First-principles data

Ca₃Er₄Rh₂Po₂ [No. 44] (element: F) was studied in r²SCAN, where its abs(ΔV)/number of F atoms inserted equals 3.3 Å3.